Relaxed structures from a DFT study of Ta at the coincidence interface of Ir(111) with β-Si3N4(0001)

They can include metastable forms and reference structures, such as a clean host or a free molecule. Learned potentials proposed many of the starting structures, and made any amorphous part.

A slab (Ir125N96Si72Ta), relaxed in r2SCAN with the first 67 atoms held:
294
Lattice="13.5935 0 0 -6.7967 11.7723 0 0 0 34.08" pbc="T T F"
N 4.512 0.007 15.265
N 11.263 1.143 15.309
N 2.021 1.412 15.267
N 6.974 1.462 15.267
Si 5.238 1.579 15.294
N 4.63 4.959 15.343
N 0.153 5.286 15.309
N 8.916 5.365 15.309
N -2.256 8.92 15.267
N 1.944 9.202 15.343
N 6.962 9.406 15.343
Si -1.286 10.365 15.294
Si -4.009 11.622 15.294
Si -1.24 2.526 15.41
Si 9.57 3.73 15.41
Si -1.59 5.539 15.41
Si 5.612 6.444 15.424
Si 2.74 7.608 15.424
Si 5.184 9.514 15.424
N 11.308 3.931 15.517
N 4.512 7.856 15.495
Si 10.638 0.276 16.682
Si 7.883 1.437 16.733
Si 1.588 2.211 16.733
N 4.718 2.366 16.71
N 2.419 3.825 16.675
Si 4.221 4.007 16.731
Si 1.216 5.178 16.682
Si 8.479 6.34 16.682
N 6.784 6.451 16.665
N 2.16 6.59 16.665
N -4.545 8.058 16.675
Si -2.731 8.146 16.733
Si 7.99 9.528 16.731
Si 1.325 10.032 16.731
N -0.345 10.422 16.71
N 4.593 10.525 16.665
N -4.431 10.778 16.71
N 2.068 11.683 16.675
N -0.155 2.509 16.801
N 9.012 2.798 16.801
N -2.118 6.487 16.801
Ir 4.514 1.592 18.641
Ir 10.074 1.666 18.585
Ir 0.295 3.995 18.585
Ir 9.963 6.134 18.585
Ir -3.658 10.989 18.641
Ir -0.913 10.986 18.641
Ir -0.835 1.588 18.661
Ir 8.554 3.848 18.661
Ir 7.115 6.255 18.73
Ir -0.98 6.359 18.661
Ir 1.825 6.401 18.73
Ir 4.596 10.91 18.73
Ir 11.308 3.931 18.84
Ir 3.032 3.961 18.783
Ir 5.827 3.951 18.783
Ir 8.624 8.521 18.783
Ir 0.473 8.669 18.783
Ir 7.236 10.947 18.783
Ir 1.879 11.084 18.783
Ir 1.815 1.53 18.889
Ir 7.179 1.582 18.889
Ir 4.49 6.31 18.857
Ir 3.184 8.647 18.857
Ir 5.862 8.61 18.857
Ir -2.255 8.682 18.889
Ta 6.856 3.621 6.203
N 4.532 0.011 6.495
N 11.211 3.96 6.512
N 4.5 7.817 6.538
Si 5.165 1.732 6.59
Si 9.376 3.681 6.645
N 11.297 1.104 6.717
N 2.082 1.433 6.698
N 0.137 5.349 6.731
N -2.288 8.931 6.721
N 6.961 9.204 6.702
N 2.057 9.297 6.708
N 5.038 4.84 6.781
Si 2.842 0.036 6.924
N 6.942 1.795 6.876
Si 12.07 2.493 6.948
N 8.314 5.08 6.851
Si -1.455 5.347 6.971
Si 5.434 6.43 7.024
Si 2.796 7.903 6.965
Si 5.382 9.306 6.957
Si -1.497 10.309 6.957
Si 10.8 0.215 8.049
Si 1.544 2.325 8.017
N 2.289 3.968 7.994
Si 1.188 5.358 8.044
N 9.039 7.814 8.03
Si 7.998 9.262 8.041
N 9.031 0.002 8.051
N -0.255 2.563 8.124
Si 4.054 4.078 8.092
Si 8.278 6.227 8.137
N 2.318 6.775 8.142
Si -2.792 8.035 8.05
Si 1.517 10.163 8.055
N 4.699 10.316 8.146
N -0.254 10.414 8.132
N -4.525 10.705 8.116
Si 8.051 1.447 8.167
N 4.649 2.444 8.174
N 9.133 2.827 8.217
N -2.144 6.366 8.159
N 6.544 6.6 8.274
N 1.961 1.453 9.546
N -2.309 11.76 9.524
N 11.345 1.01 9.572
N 7.01 1.457 9.595
Si 5.234 1.615 9.569
Si -1.232 2.469 9.611
Si 9.556 3.749 9.607
N -2.259 3.928 9.567
N 4.541 4.969 9.572
N 0.234 5.419 9.569
N 8.785 5.359 9.594
Si -1.541 5.554 9.624
Si 2.718 7.694 9.63
N 4.491 7.88 9.579
N -2.263 8.855 9.564
N 1.961 9.29 9.568
N 7.023 9.338 9.566
Si 5.261 9.501 9.626
Si -1.258 10.32 9.601
Si -4.089 11.61 9.585
Si 5.529 6.44 9.688
N 9.046 0.007 11.012
Si 10.81 0.194 11.013
Si 8.006 1.449 11.024
Si 1.523 2.315 10.993
N -0.245 2.486 11.041
N 4.752 2.495 11.01
N 2.25 3.935 10.996
Si 4.014 4.11 11.014
Si 1.208 5.369 11.01
Si 8.324 6.235 11.031
N -2.05 6.414 11.046
N 2.241 6.817 11.043
N 9.038 7.856 11.008
Si -2.789 8.033 11.003
Si 7.995 9.293 11.012
Si 1.52 10.162 11.014
N -0.249 10.326 11.015
N 4.748 10.347 11.046
N -4.575 10.744 11.01
N 9.048 2.893 11.052
N 6.549 6.417 11.078
N 4.511 0.008 12.422
N 2.002 1.446 12.435
Si 5.237 1.631 12.446
N -2.276 8.886 12.44
Si -4.053 11.6 12.445
N 11.326 1.046 12.455
N 7.011 1.466 12.453
Si -1.243 2.494 12.489
Si 9.546 3.748 12.495
N 11.312 3.932 12.506
N 4.527 4.972 12.461
N 0.21 5.387 12.452
N 8.804 5.362 12.465
Si -1.557 5.549 12.494
Si 5.554 6.422 12.517
Si 2.746 7.669 12.497
N 4.51 7.855 12.502
N 2.006 9.283 12.458
N 6.998 9.311 12.46
Si 5.23 9.478 12.497
Si -1.246 10.341 12.45
N 9.05 -0.001 13.93
Si 10.816 0.197 13.896
Si 8.012 1.447 13.885
Si 1.517 2.316 13.876
N -0.254 2.483 13.93
N 4.743 2.498 13.876
N 9.042 2.897 13.936
N 2.251 3.94 13.926
Si 4.03 4.118 13.908
Si 1.198 5.37 13.895
Si 8.322 6.229 13.902
N -2.045 6.414 13.932
N 6.561 6.425 13.929
N 2.248 6.798 13.918
N 9.032 7.857 13.929
Si -2.788 8.031 13.88
Si 7.986 9.309 13.905
Si 1.518 10.14 13.906
N -0.243 10.332 13.874
N 4.727 10.345 13.919
N -4.559 10.737 13.872
Ir 11.317 0.819 20.842
Ir 0.403 5.487 20.844
Ir 8.613 5.475 20.843
Ir 0.422 0.786 20.996
Ir 3.198 0.764 20.951
Ir 5.829 0.762 20.952
Ir 8.602 0.817 21.022
Ir -0.931 3.138 21.004
Ir 1.762 3.138 21.02
Ir 4.485 3.136 20.956
Ir 9.948 3.147 21.004
Ir 7.237 3.155 20.995
Ir -2.279 5.496 21.004
Ir 3.113 5.493 20.971
Ir 5.866 5.467 20.985
Ir -3.624 7.824 21.019
Ir -0.919 7.839 20.997
Ir 7.252 7.818 20.971
Ir 1.772 7.87 20.983
Ir 4.512 7.851 21.019
Ir -4.985 10.185 20.954
Ir 0.444 10.232 20.955
Ir 3.17 10.242 20.973
Ir 5.899 10.217 20.986
Ir -2.286 10.257 20.953
Ir 1.791 -0.001 23.196
Ir 4.512 0.003 23.216
Ir 7.23 0.009 23.179
Ir 9.955 -0.001 23.189
Ir 0.422 2.351 23.202
Ir 3.149 2.353 23.18
Ir 5.869 2.363 23.196
Ir 8.591 2.371 23.204
Ir 11.303 2.352 23.188
Ir -0.918 4.71 23.185
Ir 1.793 4.722 23.189
Ir 4.499 4.707 23.186
Ir 7.221 4.724 23.196
Ir 9.948 4.72 23.185
Ir -2.273 7.059 23.204
Ir 0.449 7.069 23.196
Ir 3.142 7.075 23.193
Ir 5.87 7.054 23.193
Ir 8.582 7.062 23.19
Ir -3.638 9.418 23.178
Ir -0.92 9.421 23.196
Ir 1.795 9.436 23.186
Ir 4.526 9.426 23.194
Ir 7.243 9.414 23.186
Ir 5.867 11.762 23.195
Ir 1.791 1.57 25.412
Ir 4.506 1.572 25.39
Ir 7.227 1.578 25.413
Ir 9.952 1.58 25.392
Ir 12.665 1.572 25.403
Ir 0.427 3.929 25.391
Ir 3.143 3.927 25.394
Ir 5.871 3.93 25.4
Ir 8.589 3.933 25.403
Ir 11.309 3.928 25.403
Ir -0.921 6.281 25.403
Ir 1.788 6.282 25.404
Ir 4.51 6.282 25.403
Ir 7.235 6.279 25.404
Ir 9.953 6.277 25.393
Ir -2.279 8.638 25.413
Ir 0.435 8.636 25.401
Ir 3.154 8.639 25.401
Ir 5.874 8.636 25.402
Ir 8.597 8.629 25.395
Ir -3.639 10.988 25.39
Ir -0.924 10.999 25.39
Ir 1.797 11.002 25.395
Ir 4.514 10.998 25.404
Ir 7.23 10.991 25.4
Ir 0.436 0.785 27.582
Ir 3.156 0.786 27.575
Ir 5.869 0.786 27.576
Ir 8.59 0.795 27.575
Ir 11.304 0.787 27.575
Ir -0.929 3.146 27.576
Ir 1.787 3.139 27.573
Ir 4.513 3.146 27.56
Ir 7.228 3.143 27.579
Ir 9.953 3.146 27.577
Ir -2.284 5.491 27.577
Ir 0.439 5.495 27.576
Ir 3.149 5.498 27.569
Ir 5.871 5.494 27.576
Ir 8.591 5.501 27.576
Ir -3.638 7.85 27.573
Ir 7.231 7.848 27.569
Ir -0.926 7.855 27.579
Ir 1.79 7.852 27.575
Ir 4.512 7.852 27.576
Ir -5.006 10.206 27.56
Ir -2.285 10.209 27.578
Ir 0.437 10.205 27.56
Ir 3.155 10.209 27.569
Ir 5.876 10.21 27.575

A slab (Ir125N96Si72Ta), relaxed in r2SCAN with the first 67 atoms held:
294
Lattice="13.5935 0 0 -6.7967 11.7723 0 0 0 34.08" pbc="T T F"
N 4.512 0.007 15.265
N 11.263 1.143 15.309
N 2.021 1.412 15.267
N 6.974 1.462 15.267
Si 5.238 1.579 15.294
N 4.63 4.959 15.343
N 0.153 5.286 15.309
N 8.916 5.365 15.309
N -2.256 8.92 15.267
N 1.944 9.202 15.343
N 6.962 9.406 15.343
Si -1.286 10.365 15.294
Si -4.009 11.622 15.294
Si -1.24 2.526 15.41
Si 9.57 3.73 15.41
Si -1.59 5.539 15.41
Si 5.612 6.444 15.424
Si 2.74 7.608 15.424
Si 5.184 9.514 15.424
N 11.308 3.931 15.517
N 4.512 7.856 15.495
Si 10.638 0.276 16.682
Si 7.883 1.437 16.733
Si 1.588 2.211 16.733
N 4.718 2.366 16.71
N 2.419 3.825 16.675
Si 4.221 4.007 16.731
Si 1.216 5.178 16.682
Si 8.479 6.34 16.682
N 6.784 6.451 16.665
N 2.16 6.59 16.665
N -4.545 8.058 16.675
Si -2.731 8.146 16.733
Si 7.99 9.528 16.731
Si 1.325 10.032 16.731
N -0.345 10.422 16.71
N 4.593 10.525 16.665
N -4.431 10.778 16.71
N 2.068 11.683 16.675
N -0.155 2.509 16.801
N 9.012 2.798 16.801
N -2.118 6.487 16.801
Ir 4.514 1.592 18.641
Ir 10.074 1.666 18.585
Ir 0.295 3.995 18.585
Ir 9.963 6.134 18.585
Ir -3.658 10.989 18.641
Ir -0.913 10.986 18.641
Ir -0.835 1.588 18.661
Ir 8.554 3.848 18.661
Ir 7.115 6.255 18.73
Ir -0.98 6.359 18.661
Ir 1.825 6.401 18.73
Ir 4.596 10.91 18.73
Ir 11.308 3.931 18.84
Ir 3.032 3.961 18.783
Ir 5.827 3.951 18.783
Ir 8.624 8.521 18.783
Ir 0.473 8.669 18.783
Ir 7.236 10.947 18.783
Ir 1.879 11.084 18.783
Ir 1.815 1.53 18.889
Ir 7.179 1.582 18.889
Ir 4.49 6.31 18.857
Ir 3.184 8.647 18.857
Ir 5.862 8.61 18.857
Ir -2.255 8.682 18.889
N 4.495 0.004 6.479
N -2.21 3.976 6.491
Ta -0.429 7.92 6.537
N 4.473 7.87 6.539
Si -1.486 5.671 6.572
Si -1.166 10.348 6.558
N 11.323 1.109 6.731
N 2.031 1.423 6.716
N 6.963 1.378 6.702
N 4.455 5.04 6.702
N 8.907 5.368 6.736
N 6.971 9.254 6.715
N 0.244 5.826 6.824
N 1.65 8.911 6.801
Si 5.373 1.438 6.92
Si 9.691 3.982 6.949
N -2.116 8.873 6.867
Si 2.835 0.052 6.952
Si 12.128 2.482 6.961
Si 5.32 6.364 6.956
Si 2.802 7.755 7.017
Si 5.394 9.306 6.969
Si 10.804 0.204 8.05
Si 8.006 1.411 8.02
N 2.231 3.925 8.049
Si 3.995 4.118 8.046
N 2.252 11.718 8.004
Si 1.526 2.303 8.053
N 4.71 2.476 8.118
N 9.107 2.856 8.124
Si 1.232 5.366 8.134
Si 8.329 6.227 8.057
N 6.54 6.448 8.143
N 9.009 7.862 8.079
Si 7.986 9.298 8.063
Si 1.478 10.125 8.09
N 4.665 10.291 8.149
N -4.493 10.7 8.133
N -0.245 2.586 8.153
N -2.012 6.477 8.157
Si -2.861 8.046 8.165
N -0.256 10.36 8.153
N 2.402 6.706 8.273
N 4.511 0.03 9.516
N 7.041 1.482 9.546
N 11.298 3.947 9.533
N 11.333 1.018 9.57
N 1.967 1.44 9.567
Si 5.27 1.646 9.586
Si -1.252 2.49 9.616
Si 9.521 3.759 9.607
N 4.544 4.932 9.569
N 0.234 5.392 9.6
N 8.768 5.369 9.574
Si -1.527 5.574 9.586
Si 5.559 6.378 9.627
N 4.54 7.854 9.578
N -2.31 8.905 9.606
N 2 9.268 9.579
N 7.019 9.35 9.576
Si 5.26 9.485 9.635
Si -1.26 10.336 9.569
Si -4.062 11.611 9.6
Si 2.773 7.672 9.685
N 9.046 0.001 10.998
Si 10.808 0.191 11.011
Si 8.009 1.441 10.993
Si 1.519 2.313 11.002
N -0.255 2.494 11.04
N 4.762 2.502 11.009
N 9.043 2.89 11.034
N 2.253 3.929 11.014
Si 4.018 4.114 11.014
Si 1.212 5.359 11.038
Si 8.319 6.234 11.018
N -2.044 6.418 11.036
N 6.551 6.403 11.045
N 9.036 7.853 11.021
Si -2.792 8.037 11.03
Si 8 9.294 11.019
Si 1.52 10.156 11.016
N -0.251 10.321 11.006
N 4.744 10.343 11.045
N -4.562 10.74 11.017
N 2.251 6.806 11.081
N 4.513 0.007 12.42
N 1.998 1.443 12.441
N 7.016 1.463 12.434
Si 5.242 1.627 12.445
Si -1.241 10.338 12.446
N 11.322 1.045 12.452
Si -1.247 2.494 12.491
Si 9.544 3.749 12.488
N 11.308 3.931 12.494
N 4.531 4.973 12.46
N 0.208 5.384 12.465
N 8.802 5.36 12.455
Si -1.56 5.552 12.486
Si 5.558 6.422 12.497
Si 2.75 7.669 12.518
N 4.513 7.857 12.501
N -2.273 8.886 12.457
N 2.007 9.283 12.464
N 6.999 9.313 12.462
Si 5.231 9.479 12.499
Si -4.051 11.598 12.451
N 9.049 0 13.925
Si 10.814 0.197 13.896
Si 8.01 1.447 13.877
Si 1.517 2.317 13.88
N -0.256 2.484 13.93
N 4.746 2.498 13.871
N 9.041 2.898 13.928
N 2.253 3.94 13.929
Si 4.034 4.119 13.906
Si 1.198 5.369 13.903
Si 8.321 6.226 13.897
N -2.047 6.41 13.93
N 6.56 6.424 13.918
N 2.249 6.795 13.93
N 9.032 7.854 13.931
Si -2.788 8.028 13.887
Si 7.987 9.306 13.909
Si 1.516 10.142 13.909
N -0.243 10.335 13.874
N 4.727 10.346 13.919
N -4.559 10.735 13.875
Ir 11.317 0.819 20.842
Ir 0.403 5.487 20.844
Ir 8.613 5.475 20.843
Ir 0.422 0.786 20.996
Ir 3.198 0.764 20.951
Ir 5.829 0.762 20.952
Ir 8.602 0.817 21.022
Ir -0.931 3.138 21.004
Ir 1.762 3.138 21.02
Ir 4.485 3.136 20.956
Ir 9.948 3.147 21.004
Ir 7.237 3.155 20.995
Ir -2.279 5.496 21.004
Ir 3.113 5.493 20.971
Ir 5.866 5.467 20.985
Ir -3.624 7.824 21.019
Ir -0.919 7.839 20.997
Ir 7.252 7.818 20.971
Ir 1.772 7.87 20.983
Ir 4.512 7.851 21.019
Ir -4.985 10.185 20.954
Ir 0.444 10.232 20.955
Ir 3.17 10.242 20.973
Ir 5.899 10.217 20.986
Ir -2.286 10.257 20.953
Ir 1.791 0 23.196
Ir 4.512 0.003 23.216
Ir 7.23 0.009 23.179
Ir 9.955 -0.001 23.189
Ir 0.422 2.351 23.202
Ir 3.149 2.354 23.18
Ir 5.869 2.363 23.196
Ir 8.591 2.372 23.204
Ir 11.303 2.352 23.188
Ir -0.918 4.71 23.185
Ir 1.793 4.722 23.189
Ir 4.499 4.707 23.186
Ir 7.221 4.724 23.196
Ir 9.948 4.72 23.185
Ir -2.273 7.059 23.204
Ir 0.449 7.069 23.196
Ir 3.142 7.075 23.193
Ir 5.87 7.054 23.193
Ir 8.582 7.062 23.19
Ir -3.638 9.418 23.178
Ir -0.92 9.421 23.196
Ir 1.795 9.436 23.186
Ir 4.526 9.426 23.194
Ir 7.243 9.414 23.186
Ir 5.867 11.762 23.195
Ir 1.791 1.57 25.412
Ir 4.506 1.572 25.39
Ir 7.227 1.578 25.413
Ir 9.952 1.58 25.393
Ir 12.665 1.572 25.403
Ir 0.427 3.929 25.391
Ir 3.143 3.927 25.394
Ir 5.871 3.93 25.4
Ir 8.589 3.933 25.403
Ir 11.309 3.928 25.404
Ir -0.921 6.281 25.403
Ir 1.788 6.282 25.404
Ir 4.51 6.282 25.403
Ir 7.235 6.279 25.404
Ir 9.953 6.277 25.393
Ir -2.279 8.638 25.413
Ir 0.435 8.637 25.401
Ir 3.154 8.639 25.401
Ir 5.874 8.636 25.402
Ir 8.597 8.629 25.395
Ir -3.639 10.988 25.39
Ir -0.924 10.999 25.39
Ir 1.797 11.002 25.395
Ir 4.514 10.998 25.404
Ir 7.23 10.991 25.4
Ir 0.436 0.785 27.582
Ir 3.156 0.786 27.575
Ir 5.869 0.786 27.576
Ir 8.59 0.795 27.575
Ir 11.304 0.787 27.575
Ir -0.929 3.146 27.576
Ir 1.787 3.139 27.573
Ir 4.513 3.146 27.56
Ir 7.228 3.143 27.579
Ir 9.953 3.146 27.577
Ir -2.284 5.491 27.577
Ir 0.439 5.495 27.576
Ir 3.149 5.498 27.569
Ir 5.871 5.494 27.576
Ir 8.591 5.501 27.576
Ir -3.638 7.85 27.573
Ir 7.231 7.848 27.569
Ir -0.926 7.855 27.579
Ir 1.79 7.852 27.575
Ir 4.512 7.852 27.576
Ir -5.006 10.206 27.56
Ir -2.284 10.209 27.578
Ir 0.437 10.205 27.56
Ir 3.155 10.209 27.569
Ir 5.876 10.21 27.575

A slab (Ir125N96Si72Ta), relaxed in r2SCAN with the first 67 atoms held:
294
Lattice="13.5935 0 0 -6.7967 11.7723 0 0 0 34.08" pbc="T T F"
N 4.512 0.007 15.265
N 11.263 1.143 15.309
N 2.021 1.412 15.267
N 6.974 1.462 15.267
Si 5.238 1.579 15.294
N 4.63 4.959 15.343
N 0.153 5.286 15.309
N 8.916 5.365 15.309
N -2.256 8.92 15.267
N 1.944 9.202 15.343
N 6.962 9.406 15.343
Si -1.286 10.365 15.294
Si -4.009 11.622 15.294
Si -1.24 2.526 15.41
Si 9.57 3.73 15.41
Si -1.59 5.539 15.41
Si 5.612 6.444 15.424
Si 2.74 7.608 15.424
Si 5.184 9.514 15.424
N 11.308 3.931 15.517
N 4.512 7.856 15.495
Si 10.638 0.276 16.682
Si 7.883 1.437 16.733
Si 1.588 2.211 16.733
N 4.718 2.366 16.71
N 2.419 3.825 16.675
Si 4.221 4.007 16.731
Si 1.216 5.178 16.682
Si 8.479 6.34 16.682
N 6.784 6.451 16.665
N 2.16 6.59 16.665
N -4.545 8.058 16.675
Si -2.731 8.146 16.733
Si 7.99 9.528 16.731
Si 1.325 10.032 16.731
N -0.345 10.422 16.71
N 4.593 10.525 16.665
N -4.431 10.778 16.71
N 2.068 11.683 16.675
N -0.155 2.509 16.801
N 9.012 2.798 16.801
N -2.118 6.487 16.801
Ir 4.514 1.592 18.641
Ir 10.074 1.666 18.585
Ir 0.295 3.995 18.585
Ir 9.963 6.134 18.585
Ir -3.658 10.989 18.641
Ir -0.913 10.986 18.641
Ir -0.835 1.588 18.661
Ir 8.554 3.848 18.661
Ir 7.115 6.255 18.73
Ir -0.98 6.359 18.661
Ir 1.825 6.401 18.73
Ir 4.596 10.91 18.73
Ir 11.308 3.931 18.84
Ir 3.032 3.961 18.783
Ir 5.827 3.951 18.783
Ir 8.624 8.521 18.783
Ir 0.473 8.669 18.783
Ir 7.236 10.947 18.783
Ir 1.879 11.084 18.783
Ir 1.815 1.53 18.889
Ir 7.179 1.582 18.889
Ir 4.49 6.31 18.857
Ir 3.184 8.647 18.857
Ir 5.862 8.61 18.857
Ir -2.255 8.682 18.889
Ta 13.267 0.098 6.202
N 4.486 0.034 6.519
N 11.303 3.91 6.514
N 4.587 7.928 6.512
Si -1.118 2.503 6.608
Si 5.257 9.658 6.645
N 6.994 1.413 6.703
N 4.526 5.055 6.727
N 0.162 5.327 6.706
N 8.842 5.353 6.729
N -2.342 8.976 6.696
N 2.075 9.28 6.713
N 1.637 1.066 6.776
N 7 9.876 6.849
N 11.645 0.934 6.886
Si 5.415 1.468 6.949
Si -1.427 5.362 6.939
Si 2.888 7.914 6.948
Si -1.464 10.295 6.941
Si 9.643 3.982 6.973
Si 5.325 6.431 6.97
Si -3.98 11.696 7.007
N 2.255 3.88 7.994
Si 4.01 4.138 8.039
Si 1.205 5.347 8.024
N 9.007 7.876 8.029
Si -2.812 8.052 8.037
Si 1.552 10.153 8.045
N 9.048 0.021 8.051
Si 8.013 1.447 8.053
Si 1.468 2.297 8.089
N 4.675 2.45 8.123
N 9.117 2.854 8.149
Si 8.319 6.239 8.058
N -2.101 6.402 8.133
N 2.31 6.783 8.125
Si 8.012 9.33 8.133
N -0.246 10.383 8.128
Si 10.789 0.147 8.176
N -0.244 2.598 8.191
N 6.551 6.514 8.159
N 4.643 10.292 8.219
N -4.389 10.647 8.255
N 4.545 0.013 9.549
N 11.319 1.044 9.606
N 1.994 1.429 9.564
N 7.035 1.502 9.56
Si 5.272 1.643 9.608
Si -1.253 2.502 9.591
Si 9.534 3.77 9.622
N 11.304 3.96 9.555
N 4.538 4.935 9.566
N 0.239 5.42 9.556
N 8.764 5.37 9.574
Si -1.532 5.576 9.607
Si 5.546 6.4 9.623
Si 2.72 7.674 9.61
N 4.496 7.834 9.566
N -2.257 8.857 9.558
N 1.97 9.285 9.57
N 7.008 9.323 9.591
Si 5.23 9.464 9.607
Si -1.232 10.304 9.604
Si -4.021 11.607 9.666
N 9.049 0.004 11.012
Si 10.817 0.184 11.035
Si 8.016 1.445 11.004
Si 1.512 2.319 11.004
N -0.257 2.489 11.038
N 4.751 2.502 11.016
N 9.045 2.895 11.043
N 2.245 3.932 10.996
Si 4.009 4.12 11.01
Si 1.205 5.371 11.003
Si 8.313 6.235 11.013
N -2.043 6.421 11.038
N 6.545 6.408 11.044
N 2.237 6.813 11.039
N 9.041 7.854 11.008
Si -2.786 8.034 11.001
Si 7.992 9.282 11.031
Si 1.534 10.153 11.013
N -0.239 10.322 11.019
N 4.746 10.333 11.051
N -4.558 10.732 11.051
N 4.512 0.009 12.428
N 1.999 1.446 12.441
N 7.014 1.465 12.438
N 0.209 5.386 12.449
N -2.273 8.887 12.439
N 11.327 1.043 12.467
Si 5.241 1.63 12.453
Si -1.243 2.493 12.489
Si 9.546 3.753 12.493
N 11.309 3.932 12.501
N 4.526 4.973 12.458
N 8.801 5.363 12.454
Si -1.556 5.55 12.487
Si 5.555 6.422 12.495
Si 2.749 7.663 12.491
N 4.511 7.852 12.499
N 2.01 9.279 12.461
N 6.997 9.306 12.472
Si 5.226 9.475 12.497
Si -1.242 10.339 12.452
Si -4.053 11.6 12.473
Si 10.816 0.192 13.902
Si 8.012 1.446 13.88
Si 1.515 2.321 13.881
N -0.255 2.486 13.932
N 4.745 2.5 13.875
N 9.04 2.898 13.931
N 2.251 3.941 13.926
Si 4.03 4.122 13.905
Si 1.196 5.373 13.892
Si 8.32 6.226 13.896
N -2.044 6.412 13.929
N 6.559 6.422 13.918
N 2.248 6.797 13.917
N 9.034 7.854 13.929
Si -2.787 8.029 13.879
Si 7.986 9.303 13.912
Si 1.519 10.137 13.906
N -0.242 10.333 13.875
N 4.726 10.342 13.923
N -4.56 10.732 13.886
N 2.252 11.77 13.93
Ir 11.317 0.819 20.842
Ir 0.403 5.487 20.844
Ir 8.612 5.475 20.843
Ir 0.422 0.786 20.996
Ir 3.198 0.764 20.951
Ir 5.829 0.762 20.952
Ir 8.602 0.817 21.022
Ir -0.931 3.138 21.004
Ir 1.762 3.138 21.02
Ir 4.485 3.136 20.956
Ir 9.948 3.147 21.004
Ir 7.237 3.155 20.995
Ir -2.279 5.496 21.004
Ir 3.113 5.493 20.971
Ir 5.866 5.467 20.985
Ir -3.624 7.824 21.019
Ir -0.919 7.839 20.997
Ir 7.252 7.818 20.971
Ir 1.772 7.871 20.983
Ir 4.512 7.851 21.019
Ir -4.985 10.185 20.954
Ir 0.444 10.232 20.955
Ir 3.17 10.242 20.973
Ir 5.899 10.217 20.986
Ir -2.286 10.257 20.953
Ir 1.791 -0.001 23.196
Ir 4.512 0.003 23.216
Ir 7.23 0.009 23.179
Ir 9.955 -0.001 23.189
Ir 0.422 2.351 23.202
Ir 3.149 2.354 23.18
Ir 5.869 2.363 23.196
Ir 8.591 2.371 23.204
Ir 11.303 2.352 23.188
Ir -0.918 4.71 23.185
Ir 1.793 4.722 23.189
Ir 4.499 4.707 23.186
Ir 7.221 4.724 23.196
Ir 9.948 4.72 23.185
Ir -2.273 7.059 23.204
Ir 0.449 7.069 23.196
Ir 3.142 7.075 23.193
Ir 5.87 7.054 23.193
Ir 8.582 7.062 23.19
Ir -3.638 9.418 23.178
Ir -0.92 9.421 23.196
Ir 1.795 9.436 23.186
Ir 4.526 9.426 23.194
Ir 7.243 9.414 23.186
Ir 5.867 11.762 23.195
Ir 1.791 1.57 25.412
Ir 4.506 1.572 25.39
Ir 7.227 1.578 25.413
Ir 9.952 1.58 25.392
Ir 12.665 1.572 25.403
Ir 0.427 3.929 25.391
Ir 3.143 3.927 25.394
Ir 5.871 3.93 25.4
Ir 8.589 3.933 25.403
Ir 11.309 3.928 25.403
Ir -0.921 6.281 25.403
Ir 1.788 6.282 25.404
Ir 4.51 6.282 25.403
Ir 7.235 6.279 25.404
Ir 9.953 6.277 25.393
Ir -2.279 8.638 25.413
Ir 0.435 8.636 25.401
Ir 3.154 8.639 25.401
Ir 5.874 8.636 25.402
Ir 8.597 8.629 25.395
Ir -3.639 10.988 25.391
Ir -0.924 10.999 25.39
Ir 1.797 11.002 25.395
Ir 4.514 10.998 25.404
Ir 7.23 10.991 25.4
Ir 0.436 0.785 27.582
Ir 3.156 0.786 27.575
Ir 5.869 0.786 27.576
Ir 8.59 0.795 27.575
Ir 11.304 0.787 27.575
Ir -0.929 3.146 27.576
Ir 1.787 3.139 27.573
Ir 4.513 3.146 27.56
Ir 7.228 3.143 27.579
Ir 9.953 3.146 27.577
Ir -2.284 5.491 27.577
Ir 0.439 5.495 27.576
Ir 3.149 5.498 27.569
Ir 5.871 5.494 27.576
Ir 8.591 5.501 27.576
Ir -3.638 7.85 27.573
Ir 7.231 7.848 27.569
Ir -0.926 7.855 27.579
Ir 1.79 7.852 27.575
Ir 4.512 7.852 27.576
Ir -5.006 10.206 27.56
Ir -2.285 10.209 27.578
Ir 0.437 10.205 27.56
Ir 3.155 10.209 27.569
Ir 5.876 10.21 27.575
